Formula  Symmetry  System  Method  Remark  Result
surface reaction Rh(cyclo[CH2CHCHCHCHCH])_ads → Rh_ads + cyclo[CH2CHCHCHCHCH]_ads on Rh(211)  -  -  harmonic transition-state theory on RPBE//rev-vdW-DF2  an adsorbate's ring lies on the surface, and has nearly left its metal  log10 k_fwd (s⁻¹) at 200 °C 6.4; log10 k_fwd (s⁻¹) at 300 °C 7.5; log10 k_fwd (s⁻¹) at 400 °C 8.3
amorphous In-Ga-O with In:Ga = 1:2  -  O atom (bonded to 2 In and 1 Ga at 1.82 to 2.10 Å), non-defective cell, melt-quench realization 8  LAK on r2SCAN geometries  such values missed their lab check; a learned potential made the glass  ¹⁷O quadrupolar coupling constant C_Q 5.37 MHz
monoclinic HfO2  -  defect pair of a substitutional niobium impurity at the hafnium site and the oxygen vacancy (Nb_{Hf}–V_{O}), charge -1, spin 1, on the O site with 4 Hf at a mean 2.20 Å, about C1 symmetry, nucleus: Hf with 7 O at 2.04 to 2.28 Å, 3.32 Å from the atom with the most spin  r2SCAN on HSE06 geometries  hardly checked against measurements for such a metal; the isotropic part lacks core polarization  isotropic hyperfine coupling constant of ¹⁷⁷Hf 5.04 MHz; ¹⁷⁷Hf anisotropic hyperfine parameter b (A∥ = a + 2b) -0.19 MHz
NO adsorbed on fluorinated wurtzite ZnO(10-10), with 11.9 F per nm²  -  coverage 0.75 per nm², intact  r2SCAN+rVV10  the gap nearly closes, so it's sensitive to the cell and method; the surface is metastable, as it has a lower form  shortest N(adsorbate)-Zn(surface) bond length 2.40 Å; largest N-O bond length change, adsorbed minus free molecule -0.005 Å
oxygen-deficient tetragonal Hf0.5Zr0.5O2 (P42/nmc), 3.12% of O sites vacant with no charge compensation  -  film constrained in plane to the (111) net of the polar phase, biaxially strained by 0%, own lowest-energy orientation, alloy modeled by one Hf16Zr16O62 SQS  HSE06 on r2SCAN+rVV10 geometries  the same calculation in r2SCAN+rVV10 missed its lab check  ΔE vs. polar Pca21 film 44.6 meV per formula unit
monoclinic ZrO2  -  substitutional technetium impurity at the zirconium site (Tc_{Zr}), charge -3, spin 1, about C1 symmetry, nucleus: Zr with 7 O at 2.13 to 2.30 Å and 1 Tc at 2.71 Å, 2.71 Å from the atom with the most spin  HSE06  hardly checked against measurements for such a metal; this charge is never the stable one; the ground state is unsure; the isotropic part lacks core polarization  ⁹¹Zr anisotropic hyperfine coupling constant b (A∥ = a + 2b) 1.73 MHz
Nb4N3  I4/mmm  interstitial F, another low site, F next to 6 Nb and 12 N, 2.07 Å from the nearest ideal Nb site  r²SCAN  -  shortest F-Nb interatomic distance 2.42 Å; shortest F-N interatomic distance 3.05 Å
reaction Hf(CH3O)(MeCp)2(CH3)(NH2)* → Hf(CH3O)(MeCp)2(CH3)* + NH2* on Hf/N-terminated HfN(100)  -  -  optB88-vdW//rev-vdW-DF2  this method puts whole depositions too far uphill  reaction energy with each species adsorbed separately -0.43 eV
reaction WBr5(g) + 5/2 H2(g) → W(s) + 5 HBr(g)  -  -  ωB97M-V with measured sublimation enthalpies  this method missed its lab check  enthalpy of reaction at 298 K -0.21 eV
Ta3N5 glass  -  reaction Ta-N + HBr → Ta-Br + H-N of one molecule with one Ta-N bond, min. found across such bonds  r2SCAN on r2SCAN+rVV10 geometries  the same calculation in r2SCAN+rVV10 missed its lab check on reaction energies; a learned potential made the glass; the search is unsure in glasses with a metal; the attacked bond doesn't fully break  E(product) − E(empty glass) − E(free molecule) -0.12 eV
Ge4SeS3  P-1  substitutional phosphorus impurity at the germanium site (P_{Ge}), ordered alloy, host site 2i (neighbors: 2 × S, 1 × Se, ⟨d⟩ = 2.47 Å)  HSE06  this method missed its lab check  max. stable charge state q 1 e; lower limit of the stable charge states -1 e
ZnMgO2  Pmc2_1  substitutional chromium impurity at the zinc site (Cr_{Zn}), ordered phase of the alloy, optimal growth conditions for incorporation, chemical potentials of -1.46 eV (Cr) and 0 eV (Zn) relative to their elemental references  r2SCAN with HSE06 band edges  the host itself is unstable; the chemical potentials are unsure; an unsure finite-size correction; not checked against measurements  ΔE_f(q = +3) with the Fermi energy at the VBM -3.11 eV; ΔE_f(q = +2) with the Fermi energy at the VBM -3.26 eV; defect formation enthalpy with the Fermi energy at midgap 0.60 eV
Ta4N5  I4/m  Mn impurity, chemical potentials bounded by the elemental phases or spontaneous vacancy formation, competing compounds not considered  PBEsol on r2SCAN geometries  not checked against measurements  equilibrium interstitial diffusion activation energy Q in the Ta-rich limit, measured from its lowest-energy site 5.42 eV; equilibrium interstitial diffusion activation energy Q in the N-rich limit, measured from its lowest-energy site 6.65 eV
H⁺ release in aqueous medium ([B(C4H4O6)(OH)] + H2O ⇄ [B(C4H4O6)(OH)2]⁻ + H⁺)  -  ligand, in any protonation state: L-tartrate  ωB97M-V/C-PCM//B3LYP-D4 with no outer waters and a literature proton hydration energy  the same calculation in ωB97M-V/SMD missed its lab check  pKa (25 °C) -2.3
hydrogen-terminated 4H-SiC(000-1) with one C-H bond per top-layer C atom  -  etch step (*Si)3CH + HF(g) → (*Si)3CF + H2(g) (HF replacing H), lateral cell size: 0.98 nm²  HSE06-D3(BJ)//r2SCAN+rVV10 with a ωB97M-V cluster correction  r2SCAN+rVV10 missed its lab check on barriers; on the hexagonally stacked one of this polytype's two terraces  activation energy from the adsorbed state 4.34 eV; TS energy relative to isolated reactants 4.16 eV; reverse activation barrier with respect to the adsorbed final state 2.75 eV
amorphous In-Ga-Zn oxide (In:Ga:Zn = 2:1:2)  -  In atom (bonded to 4 O; 3.61 Å from the defect) at an O vacancy with one H 2.1 Å away (charge -1; as H on metal; the missing O was bonded to 3 In and 1 Zn; the metals nearest to the vacant site are Zn at 1.7 Å, In at 1.7 Å, In at 2.1 Å, In at 2.6 Å and Zn at 3.6 Å)  r²SCAN  not checked against measurements; a learned potential made the glass; it may ionize in a larger cell; metals trap two of the electrons, and in HSE06 such forms are almost never as stable as charge +1; without the cell's charged background, about 0.2 eV higher per unit of positive charge; with the core hole its sign may differ  In 1s binding energy shift in the initial-state approximation, relative to the In mean in the pristine film 0.15 eV; initial-state In 1s core-level shift (CLS) from the same atom's binding energy in the pristine structure -0.26 eV